Calculated properties

Formula	Space group	Case	Functional	Remark	Result
wurtzite GaN	-	Mn_Ga–Liᵢ complex, charge 0, spin 5/2, about Cs symmetry, nucleus: Ga with 4 N at 1.93 to 1.96 Å, 3.14 Å from the atom with the most spin, mean of 2 alike	r2SCAN on HSE06 geometries	-	⁶⁹Ga quadrupole coupling constant -5.12 MHz; net unpaired spin inside the atomic Voronoi polyhedron 0.007 electrons
F2 adsorbed on hydroxylated β-Ga2O3(010), with 5.8 terminal OH and 5.8 bridging OH per nm²	-	coverage 0.73 per nm², reacted: split into OHF (with OH from the surface, unbound) and F (on Ga), 1 F-F bond opened	rev-vdW-DF2//r2SCAN+rVV10	not checked against measurements; other products may be lower	reactive adsorption energy relative to the gas-phase molecule (negative = exothermic) -2.31 eV
ZnTe (F-43m) with Cl on 3.12% of the Te sites (5.6×10²⁰ cm⁻³)	-	periodic array of neutral dopants, at the undoped r2SCAN+rVV10 lattice, site symmetry -43m	r2SCAN	not checked against measurements	mean nearest-neighbour distance of chlorine 2.618 Å; Cl off-center displacement 0.00 Å; average first-shell distance around the replaced atom in the undoped lattice 2.633 Å
cubic Mo₃Al	Pm3̄n	free-standing [110] NW (diameter 0.64 nm), 15-atom Al₄Mo₁₁ repeat unit	r2SCAN	another spin state competes	density of states at the Fermi level 0.792 states/(eV atom)
tetragonal WSi₂	I4/mmm	vacancy-mediated Ga diffusion, occupying the Si lattice site, associated with a missing Si atom	PBEsol on r2SCAN geometries	not checked against measurements; may not be converged with the cell's size	solute–vacancy binding energy (positive = attractive) -0.14 eV
cubic C	Fd3̄m	B_C–S_C complex, charge 0, spin 1/2, about Cs symmetry, nucleus: C with 3 C at 1.50 to 1.55 Å and 1 S at 1.70 Å, 1.7 Å from the atom with the most spin, mean of 2 alike	PBEsol on HSE06 geometries	-	A_iso(¹³C) 95.1 MHz; ¹³C anisotropic hyperfine parameter b (A∥ = a + 2b) 8.71 MHz; net unpaired spin inside the atomic Voronoi polyhedron 0.092 electrons
a-Ga-Zn-O (cation ratio Ga:Zn = 1:2)	-	O atom (bonded to 2 Ga and 2 Zn; 3.40 Å from the defect) at interstitial H (charge +1; as a hydroxyl; nearest metals Ga at 2.5 Å, Zn at 2.6 Å, Zn at 2.7 Å, Ga at 2.8 Å and Zn at 3.0 Å)	r2SCAN	not checked against measurements; a learned potential made the glass; includes a lasting rearrangement of the glass; without the cell's charged background, about 0.2 eV higher per unit of positive charge; with the core hole its sign may differ	initial-state chemical shift of the O 1s binding energy from its mean in the defect-free film 0.14 eV; initial-state O 1s core-level binding energy shift relative to the same atom in the defect-free structure 0.23 eV
amorphous mixed oxide of indium, gallium and zinc in the atomic proportions 2:3:1	-	H atom (neighbours Ga at 1.58 Å (which has 4 O), In at 2.26 Å (4 O); nearest O at 2.52 and 2.57 Å) at an O vacancy holding two H (charge +2; as one H on metal and a hydroxyl; the missing O was bonded to 2 In and 2 Ga; nearest metals Ga at 1.9 Å, Ga at 2.4 Å, In at 2.5 Å, In at 3.0 Å and In at 3.4 Å)	r2SCAN	such values missed their lab check, which had only other elements; a learned potential made the glass	NQCC C_Q for ²H 0.073 MHz; EFG asymmetry parameter η 0.11
a-In-Zn-O (cation ratio In:Zn = 1:2)	-	H atom (neighbours Zn at 1.71 Å (which has 3 O), In at 1.96 Å (5 O); nearest O at 2.69 and 2.70 Å) at an O vacancy holding one H (charge -1; as H on metal; the missing O was bonded to 2 In and 2 Zn; nearest metals Zn at 1.9 Å, In at 2.1 Å, In at 2.3 Å, Zn at 2.7 Å and Zn at 3.2 Å)	r2SCAN	such values missed their lab check, which had only other elements; a learned potential made the glass; it may ionize in a larger cell; metals trap two of the electrons, and in HSE06 such forms are almost never as stable as charge +1	NQCC C_Q for ²H 0.066 MHz; EFG asymmetry parameter η 0.06
a free-standing (001) film of 6 cation layers cut from polar orthorhombic (Pca21) ZrO2	-	polar axis c, 1×2 cell, with 2 × (OH⁻ added on the positive face and H⁺ added on the negative face), doped with 1 Ta for Zr and 1 N for O per 53 Å² cell, dopants in the outermost cation layer at the polarization's positive face	PBEsol on r2SCAN+rVV10 geometries	not checked against measurements; includes a lasting rearrangement of the host; sensitive to the arrangement of H	vacuum-level offset of the doped film minus that of the undoped film (positively polarized surface relative to negatively polarized surface) -0.13 eV
amorphous In-Ga-Zn oxide (In:Ga:Zn = 4:1:1)	-	In atom (with a share of the trapped electrons; neighbours O at 2.10, 2.12, 2.17 and 2.63 Å; nearest metal In at 2.95 Å; 3.96 Å from the defect) at interstitial H (charge -1; as a hydroxyl; nearest metals In at 2.5 Å, In at 2.7 Å, In at 2.8 Å, In at 3.2 Å and In at 3.3 Å)	r2SCAN	a learned potential made the glass; metals trap two of the electrons, and in HSE06 such forms are almost never as stable as charge +1; includes a lasting rearrangement of the glass	Δns in the atomic sphere relative to the same atom without the defect 0.12
bare Ge(100), with buckled dimers (p(2×2))	-	surface Ge atom (bonded to 3 Ge, and to Si of the adsorbate; 0.5 Å below the adsorbate-free surface's top heavy atom) beside the adsorbed product of the step SiH(NMe2)3 → SiH(NMe2)2* + NMe2*, coverage 0.78 per nm²	r2SCAN on r2SCAN+rVV10 geometries	the product may have lower forms	atoms-in-molecules (AIM) charge on Ge in the ground state -0.17 e; q_Bader(Ge) with the core hole (hole charge included) -0.66 e
Ru(0001) covered by a quarter monolayer of hcp-hollow O in a (2×2) structure	-	band of the skeletal bend at N bonded to two C and Ti (mixed with the skeletal bend at Ti bonded to three N, two O and three Ru; 2 modes per cell) at the reacting site after the step Ti(NMe2)4 → Ti(NMe2)3* + NMe2*, in-plane cell area of 1.0 nm²	r2SCAN+rVV10	such values missed their lab check in r2SCAN+rVV10; the product may have lower forms	intensity-weighted band center in the harmonic approximation 352 cm-1; harmonic frequency ω of the deuterated analog (D for H) 321 cm-1
a-In-Ga-O (cation ratio In:Ga = 3:1)	-	O atom (neighbours In at 2.10 Å (which has 5 O), In at 2.14 Å (5 O), In at 2.18 Å (5 O); 2.86 Å from the defect) at an O vacancy (charge +2; the missing O was bonded to 4 In; nearest metals In at 2.2 Å, In at 2.4 Å, In at 2.7 Å, In at 2.7 Å and In at 3.3 Å)	HSE06 ΔSCF on r2SCAN geometries	not checked against measurements; a learned potential made the glass; includes a lasting rearrangement of the glass; without the cell's charged background, about 0.2 eV higher per unit of positive charge	ΔBE(O 1s) relative to the O mean in the defect-free film -0.55 eV
h-BN	-	C_N–V_N complex, at the measured lattice, charge +1, spin 1/2, about Cs symmetry, nucleus: N with 3 B at 1.41 to 1.49 Å, 2.5 Å from the atom with the most spin	PBEsol on HSE06 geometries	-	¹⁴N Fermi contact hyperfine constant 0.95 MHz; ¹⁴N dipolar HFCC A_dip (A∥ = A_iso + 2A_dip) 3.32 MHz; ¹⁴N quadrupole coupling constant e²qQ/h -0.81 MHz; net unpaired spin inside the atomic Voronoi polyhedron 0.063 electrons
amorphous mixed oxide of indium, gallium and zinc in the atomic proportions 1:2:1	-	O atom (bonded to 1 In, 1 Ga and 1 Zn; 2.70 Å from the defect) at interstitial H (charge -1; as a hydroxyl; nearest metals Ga at 2.4 Å, Ga at 2.5 Å, In at 3.1 Å, Ga at 3.3 Å and Ga at 3.3 Å)	r2SCAN	not checked against measurements; a learned potential made the glass; metals trap two of the electrons, and in HSE06 such forms are almost never as stable as charge +1; includes a lasting rearrangement of the glass; without the cell's charged background, about 0.2 eV higher per unit of positive charge; with the core hole its sign may differ	initial-state chemical shift of the O 1s binding energy from its mean in the defect-free film -0.42 eV; initial-state O 1s core-level binding energy shift relative to the same atom in the defect-free structure -0.02 eV
gas-phase dissociation Zr(OMe)4(OMe2)⁺ → Zr(OMe)4 + Me2O⁺	-	-	ωB97M-V//ωB97X-D3(BJ)	not checked against measurements	reaction energy for dissociation at 0 K 2.11 eV
rutile GeO₂	-	Tc_Ge, charge +2, spin 1/2, about D2h symmetry, nucleus: Tc with 6 O at 1.88 Å, part of the defect and with the most spin	PBEsol on HSE06 geometries	not checked against measurements; the sign means little, as η is near 1	CQ(⁹⁹Tc) -33.8 MHz
gaseous InCl2	-	name: indium dichloride	binary-encounter-Bethe (BEB) theory on G0W0 levels//ωB97X-D3(BJ)	not checked against measurements	total electron-impact ionization cross section at 10 eV 0.0701 Å²; total electron-impact ionization cross section at 12 eV 0.363 Å²; total electron-impact ionization cross section at 15 eV 2.14 Å²; total electron-impact ionization cross section at 20 eV 4.87 Å²; total electron-impact ionization cross section at 30 eV 8.16 Å²; total electron-impact ionization cross section at 50 eV 10.8 Å²
CH₂C(CH)NH₂* → CH₂C(CH)NH* + H* on Al/Cu-terminated θ-CuAl₂(101)	-	-	harmonic transition-state theory on RPBE//rev-vdW-DF2	the surface itself rearranges	log10 kf(200 °C) in s⁻¹ -2.2; log10 kf(300 °C) in s⁻¹ 0.3; log10 kf(400 °C) in s⁻¹ 2.1
near-interface V_O, amorphous HfO₂ on 1L WSe₂	-	6.3 Å inside amorphous HfO₂ from interface 1, site coordinated by 3 Hf, Fermi level at the valence band maximum of single-layer WSe₂, relative to O₂ molecules	r2SCAN+rVV10	one site in one model; not checked against measurements	E_form(q = +1) 4.92 eV; E_form(q = 0) 6.80 eV
the aqueous cleavage of the Si-N bond of Si(NH2)3-NHSi(CH3)3 (a cluster model of SiCN) by water (helped by H3PO4)	-	3 further explicit waters, etchant at 1 mol/L, an alternative to the lowest path found, associative path	ωB97M-V/SMD//B3LYP-D4	this method missed its lab check; rough, as a constrained structure stands in for a saddle; ωB97M-V's Si-N barriers are far below those from measured etch rates	overall free-energy barrier ΔG‡ (25 °C, largest climb from the reactants or any earlier minimum) 40.5 kJ/mol
interstitial hydrogen near the interface between HfO₂ and Ge(001)	-	5.3 Å from interface 2 into the Ge, lower (001) Ge face in contact with HfO₂, 2×Ge bonds for Q = +1, 1×Ge bonds for Q = -1	r2SCAN	one site in one model; its depth differs with its charge; the same calculation in HSE06 missed its lab check	Fermi energy relative to the Ge VBM at which charge states +1 and -1 are equally stable 0.19 eV
a-In-Zn-O (cation ratio In:Zn = 5:1)	-	O atom (bonded to 2 In and 1 Zn; 3.70 Å from the defect) at interstitial H (charge -1; as a hydroxyl; nearest metals Zn at 2.5 Å, In at 2.6 Å, In at 2.9 Å, In at 2.9 Å and In at 3.0 Å)	LAK on r2SCAN geometries	such values missed their lab check; a learned potential made the glass; it may ionize in a larger cell; metals trap two of the electrons, and in HSE06 such forms are almost never as stable as charge +1	electric quadrupole coupling constant C_Q of the O-17 nucleus -3.88 MHz
β-Si₃N₄(0001) with surface densities of 6.0 nm⁻² for NH₂ and 6.0 nm⁻² for NH	-	band of the N-C stretch of CH2 bonded to C and N (mixed with the C-C stretch of CH3 bonded to C; rock of CH3 bonded to C; the lower in wavenumber of 2 such; one mode per cell) at the reacting site after the step N-H* + Hf(NEtMe)4 → N-Hf(NEtMe)3* + HNEtMe, in-plane cell area of 1.5 nm²	PBEsol	such values missed their lab check in r2SCAN+rVV10; the product may have lower forms	harmonic normal-mode frequency 869 cm-1
m-HfO₂	-	W_Hf–V_O complex, charge +1, spin 1/2, on the O site with 4 Hf at a mean 2.20 Å, about C1 symmetry, nucleus: W with 6 O at 1.94 to 2.21 Å, part of the defect and with the most spin	HSE06	transition-metal guests' couplings missed their lab check; the orbital term is left out, and may be large; the isotropic part lacks core polarization; in a test radical the isotropic part was over 25% off the all-electron value	dipolar hyperfine constant T(¹⁸³W) (A∥ = A_iso + 2T) -31.8 MHz
a-Ga-Zn-O (cation ratio Ga:Zn = 5:1)	-	O atom (bonded to 2 Ga and 2 Zn; to 2 Ga and 1 Zn without the defect; 3.17 Å from the defect) at an O vacancy with one H 3.9 Å away (charge +1; as H on metal; the missing O was bonded to 3 Ga; the metals nearest to the vacant site are Ga at 1.8 Å, Ga at 2.1 Å, Ga at 2.4 Å, Ga at 2.9 Å and Ga at 3.2 Å)	LAK on r2SCAN geometries	such values missed their lab check; a learned potential made the glass	electric quadrupole coupling constant C_Q of the O-17 nucleus 3.58 MHz
dissociation of [Sc(C₂H₇O₇P₂)(H₂O)₆]²⁺ into [Sc(C₂H₆O₇P₂)(H₂O)₅]⁺, H₂O and H⁺ in water	-	ligand, in any protonation state: 1-hydroxyethane-1,1-diphosphonate	ωB97M-V/SMD//B3LYP-D4 with 12 explicit outer waters	this method missed its lab check; the method's mean absolute error on like measurements is 1.6 log units	acid dissociation constant (pKa) at 25 °C -0.5; standard Gibbs free energy of reaction at 25 °C -2.9 kJ/mol
wet chemical oxidation of the Si-Si bond of Si(OH)₃-Si(SiH₃)₃ (Si cluster model) with aqueous H₂O₂	-	1 M etchant, +3 explicit H2O, multi-step oxidation	PBE0-D3(BJ)/SMD//B3LYP-D4	this method missed its lab check; the change with temperature is unreliable	per-bond log10 TST rate (rate in s⁻¹) for 1 M etchant at T = 80 °C -0.8
hafnium at the coincidence-lattice interface of molybdenum (110) with the aluminum-terminated (0001) face of α-phase Al₂O₃	-	1 solute per 0.77 nm², 11:4 surface unit cell match, twist angle 7.1°, Al₂O₃ strain 2.4% and -3.9%	PBEsol	not checked against measurements; an idealized interface, with no sites tried inside the Al2O3; the cell's two interfaces act on each other across the thin layer	E_seg at the most favorable segregation site, relative to a substitutional site in bulk Mo (negative if bound) -1.74 eV
uncovered (110) face of tantalum	-	Hf atom (in Cl3Hf; bonded to 3 Cl, and to 3 Ta of the surface) of the adsorbed product of the step HfCl4 → HfCl3* + Cl*, areal coverage of 0.81 per square nanometer	PBEsol ΔSCF on r2SCAN+rVV10 geometries	its lab check passed, but had no case like this; its calibration, in a metal, may not carry over; the product may have lower forms; less sure for a transition metal in a compound	EB(Hf 4f7/2) (EF = 0, calibrated to one experimental line) 14.98 eV
wurtzite Al₀.₆₇Sc₀.₃₃N doped with 16.7% Y on the cation sites	-	(0001) film with εxx = εyy = +2% in the film plane, one Al₂₄Sc₁₆Y₈N₄₈ SQS supercell, all dipoles reversed together via the layered hexagonal structure	HSE06 on r2SCAN+rVV10 geometries	not checked against measurements	ΔEsw (switching barrier) 93.0 meV per formula unit